Within HSE06, YInSe3 (Pnma) is found to have a ΔE_f of -1.28 eV/atom.